Within HSE06+SOC, p-type transport in Sr3PN in Pm-3m, cubic is found to have a Seebeck coefficient at 900 K (doping 1e+18 per cm³) of 644 μV/K, a Seebeck coefficient at 900 K (doping 1e+19 per cm³) of 448 μV/K, a Seebeck coefficient at 900 K (doping 1e+20 per cm³) of 257 μV/K and a Seebeck coefficient at 900 K (doping 1e+21 per cm³) of 110 μV/K. P-type transport in Ba2SrS3 in P-3m1, trigonal was studied in HSE06+SOC, where its Seebeck coefficient at 900 K (doping 1e+18 per cm³) equals 768 μV/K, its Seebeck coefficient at 900 K (doping 1e+19 per cm³) equals 570 μV/K, its Seebeck coefficient at 900 K (doping 1e+20 per cm³) equals 374 μV/K and its Seebeck coefficient at 900 K (doping 1e+21 per cm³) equals 196 μV/K. Within r²SCAN+SOC, p-type transport in pyrite-type SiN2 is found to have a Seebeck coefficient at 900 K (doping 1e+18 per cm³) of 777 μV/K, a Seebeck coefficient at 900 K (doping 1e+19 per cm³) of 578 μV/K, a Seebeck coefficient at 900 K (doping 1e+20 per cm³) of 380 μV/K and a Seebeck coefficient at 900 K (doping 1e+21 per cm³) of 186 μV/K. Within r²SCAN+SOC, p-type transport in Cu2MgSiSe3S in Cm, monoclinic is found to have a Seebeck coefficient at 900 K (doping 1e+18 per cm³) of 785 μV/K, a Seebeck coefficient at 900 K (doping 1e+19 per cm³) of 587 μV/K, a Seebeck coefficient at 900 K (doping 1e+20 per cm³) of 391 μV/K and a Seebeck coefficient at 900 K (doping 1e+21 per cm³) of 210 μV/K. Within HSE06+SOC, p-type transport in WO2Cl2 in Pmc2_1, orthorhombic is found to have a Seebeck coefficient at 900 K (doping 1e+18 per cm³) of 859 μV/K, a Seebeck coefficient at 900 K (doping 1e+19 per cm³) of 660 μV/K, a Seebeck coefficient at 900 K (doping 1e+20 per cm³) of 462 μV/K and a Seebeck coefficient at 900 K (doping 1e+21 per cm³) of 266 μV/K. Electrons in the conduction band of La3WN5 in I4/mcm, tetragonal was studied in r²SCAN+SOC (remark: The undoped crystal's own electrons and holes change the coefficient by 10 μV/K or more up to 10¹⁹ per cm³ at 900 K, and the second set's often at heavier doping and lower temperature too. Those values hang on the gap, and on giving electrons and holes the same relaxation time. r2SCAN usually makes a gap too narrow. HSE06 gives these bands a gap of 1.57 eV), where its Seebeck coefficient at 900 K (doping 1e+18 per cm³) equals -180 μV/K, its Seebeck coefficient at 900 K (doping 1e+19 per cm³) equals -547 μV/K, its Seebeck coefficient at 900 K (doping 1e+20 per cm³) equals -368 μV/K and its Seebeck coefficient at 900 K (doping 1e+21 per cm³) equals -169 μV/K. Within r²SCAN+SOC, electrons in the conduction band of M′-SmTaO4 is found to have a Seebeck coefficient at 900 K (doping 1e+18 per cm³) of -757 μV/K, a Seebeck coefficient at 900 K (doping 1e+19 per cm³) of -558 μV/K, a Seebeck coefficient at 900 K (doping 1e+20 per cm³) of -361 μV/K and a Seebeck coefficient at 900 K (doping 1e+21 per cm³) of -173 μV/K. Within r²SCAN+SOC, p-type transport in InGaN2 in Pmc2_1, orthorhombic (remark: The undoped crystal's own electrons and holes change the coefficient by 10 μV/K or more up to 10¹⁸ per cm³ at 900 K, and the second set's often at heavier doping and lower temperature too. Those values hang on the gap, and on giving electrons and holes the same relaxation time. r2SCAN usually makes a gap too narrow. HSE06 gives these bands a gap of 1.60 eV) is found to have a Seebeck coefficient at 900 K (doping 1e+18 per cm³) of 434 μV/K, a Seebeck coefficient at 900 K (doping 1e+19 per cm³) of 527 μV/K, a Seebeck coefficient at 900 K (doping 1e+20 per cm³) of 339 μV/K and a Seebeck coefficient at 900 K (doping 1e+21 per cm³) of 176 μV/K. Holes in Tl2HgSiSe4 in I-42m was studied in HSE06+SOC, where its Seebeck coefficient at 900 K (doping 1e+18 per cm³) equals 604 μV/K, its Seebeck coefficient at 900 K (doping 1e+19 per cm³) equals 423 μV/K, its Seebeck coefficient at 900 K (doping 1e+20 per cm³) equals 230 μV/K and its Seebeck coefficient at 900 K (doping 1e+21 per cm³) equals 87 μV/K. Within r²SCAN+SOC, electrons in the conduction band of KAlMo2O8 in P-3m1, trigonal (remark: The electrons are so heavy that they may hop rather than move in bands, which the calculation assumes) is found to have a Seebeck coefficient at 900 K (doping 1e+18 per cm³) of -868 μV/K, a Seebeck coefficient at 900 K (doping 1e+19 per cm³) of -669 μV/K, a Seebeck coefficient at 900 K (doping 1e+20 per cm³) of -470 μV/K and a Seebeck coefficient at 900 K (doping 1e+21 per cm³) of -270 μV/K. Within r²SCAN+SOC, electrons in the conduction band of As2TeSe2 in C2/m, monoclinic (remark: The undoped crystal's own electrons and holes change the coefficient by 10 μV/K or more up to 10¹⁹ per cm³ at 900 K, and the second set's often at heavier doping and lower temperature too. Those values hang on the gap, and on giving electrons and holes the same relaxation time. r2SCAN usually makes a gap too narrow. HSE06 gives these bands a gap of 0.91 eV) is found to have a Seebeck coefficient at 900 K (doping 1e+18 per cm³) of -335 μV/K, a Seebeck coefficient at 900 K (doping 1e+19 per cm³) of -355 μV/K, a Seebeck coefficient at 900 K (doping 1e+20 per cm³) of -191 μV/K and a Seebeck coefficient at 900 K (doping 1e+21 per cm³) of -99 μV/K. Within HSE06+SOC, electrons in Ba3Hf2TiO9 in P-3m1 is found to have a Seebeck coefficient at 900 K (doping 1e+18 per cm³) of -751 μV/K, a Seebeck coefficient at 900 K (doping 1e+19 per cm³) of -553 μV/K, a Seebeck coefficient at 900 K (doping 1e+20 per cm³) of -356 μV/K and a Seebeck coefficient at 900 K (doping 1e+21 per cm³) of -170 μV/K. Electrons in In2S3 in R-3c was studied in HSE06+SOC, where its Seebeck coefficient at 900 K (doping 1e+18 per cm³) equals -357 μV/K and its Seebeck coefficient at 900 K (doping 1e+19 per cm³) equals -174 μV/K. Electrons in the conduction band of Sr2InTaO6 in C2/m, monoclinic was studied in HSE06+SOC, where its Seebeck coefficient at 900 K (doping 1e+18 per cm³) equals -623 μV/K, its Seebeck coefficient at 900 K (doping 1e+19 per cm³) equals -426 μV/K, its Seebeck coefficient at 900 K (doping 1e+20 per cm³) equals -243 μV/K and its Seebeck coefficient at 900 K (doping 1e+21 per cm³) equals -125 μV/K. P-type transport in natisite-type Li2TiSiO5 was studied in r²SCAN+SOC, where its Seebeck coefficient at 900 K (doping 1e+18 per cm³) equals 726 μV/K, its Seebeck coefficient at 900 K (doping 1e+19 per cm³) equals 528 μV/K, its Seebeck coefficient at 900 K (doping 1e+20 per cm³) equals 333 μV/K and its Seebeck coefficient at 900 K (doping 1e+21 per cm³) equals 164 μV/K. P-type transport in Ba6Te2Se3S in C2/m, monoclinic was studied in HSE06+SOC, where its Seebeck coefficient at 900 K (doping 1e+18 per cm³) equals 645 μV/K, its Seebeck coefficient at 900 K (doping 1e+19 per cm³) equals 448 μV/K, its Seebeck coefficient at 900 K (doping 1e+20 per cm³) equals 259 μV/K and its Seebeck coefficient at 900 K (doping 1e+21 per cm³) equals 106 μV/K. P-type transport in Sb2O5 in C2/c, monoclinic was studied in r²SCAN+SOC (remark: The undoped crystal's own electrons and holes change the coefficient by 10 μV/K or more up to 10¹⁸ per cm³ at 900 K, and the second set's often at heavier doping and lower temperature too. Those values hang on the gap, and on giving electrons and holes the same relaxation time. r2SCAN usually makes a gap too narrow. HSE06 gives these bands a gap of 2.34 eV), where its Seebeck coefficient at 900 K (doping 1e+18 per cm³) equals 796 μV/K, its Seebeck coefficient at 900 K (doping 1e+19 per cm³) equals 691 μV/K, its Seebeck coefficient at 900 K (doping 1e+20 per cm³) equals 494 μV/K and its Seebeck coefficient at 900 K (doping 1e+21 per cm³) equals 298 μV/K. Electrons in the conduction band of BaSrGa4O8 in Imm2, orthorhombic was studied in r²SCAN+SOC, where its Seebeck coefficient at 900 K (doping 1e+18 per cm³) equals -511 μV/K, its Seebeck coefficient at 900 K (doping 1e+19 per cm³) equals -315 μV/K and its Seebeck coefficient at 900 K (doping 1e+20 per cm³) equals -138 μV/K. Electrons in AgBS2 in I-42d was studied in r²SCAN+SOC, where its Seebeck coefficient at 900 K (doping 1e+18 per cm³) equals -521 μV/K, its Seebeck coefficient at 900 K (doping 1e+19 per cm³) equals -326 μV/K and its Seebeck coefficient at 900 K (doping 1e+20 per cm³) equals -154 μV/K. Electrons in Te2Se in P63mc was studied in r²SCAN+SOC (remark: The undoped crystal's own electrons and holes change the coefficient by 10 μV/K or more up to 10¹⁹ per cm³ at 600 K and up to 10²⁰ at 900 K, and the second set's often at heavier doping and lower temperature too. Those values hang on the gap, and on giving electrons and holes the same relaxation time. r2SCAN usually makes a gap too narrow. HSE06 gives these bands a gap of 0.41 eV), where its Seebeck coefficient at 900 K (doping 1e+18 per cm³) equals -42 μV/K, its Seebeck coefficient at 900 K (doping 1e+19 per cm³) equals -110 μV/K, its Seebeck coefficient at 900 K (doping 1e+20 per cm³) equals -190 μV/K and its Seebeck coefficient at 900 K (doping 1e+21 per cm³) equals -74 μV/K. P-type transport in Ba7Cl2F12 in P-6, hexagonal was studied in r²SCAN+SOC (remark: The holes are so heavy that they may hop rather than move in bands, which the calculation assumes), where its Seebeck coefficient at 900 K (doping 1e+18 per cm³) equals 796 μV/K, its Seebeck coefficient at 900 K (doping 1e+19 per cm³) equals 598 μV/K, its Seebeck coefficient at 900 K (doping 1e+20 per cm³) equals 400 μV/K and its Seebeck coefficient at 900 K (doping 1e+21 per cm³) equals 205 μV/K. Within r²SCAN+SOC, electrons in Ag2CdSiS4 in I-42m is found to have a Seebeck coefficient at 900 K (doping 1e+18 per cm³) of -448 μV/K, a Seebeck coefficient at 900 K (doping 1e+19 per cm³) of -255 μV/K and a Seebeck coefficient at 900 K (doping 1e+20 per cm³) of -98 μV/K. Within HSE06+SOC, electrons in the conduction band of BaSr2Te3 in P-3m1, trigonal is found to have a Seebeck coefficient at 900 K (doping 1e+18 per cm³) of -624 μV/K, a Seebeck coefficient at 900 K (doping 1e+19 per cm³) of -426 μV/K, a Seebeck coefficient at 900 K (doping 1e+20 per cm³) of -233 μV/K and a Seebeck coefficient at 900 K (doping 1e+21 per cm³) of -76 μV/K. P-type transport in vacancy-ordered double perovskite Cs2HfI6 was studied in HSE06+SOC, where its Seebeck coefficient at 900 K (doping 1e+18 per cm³) equals 767 μV/K, its Seebeck coefficient at 900 K (doping 1e+19 per cm³) equals 569 μV/K, its Seebeck coefficient at 900 K (doping 1e+20 per cm³) equals 372 μV/K and its Seebeck coefficient at 900 K (doping 1e+21 per cm³) equals 182 μV/K.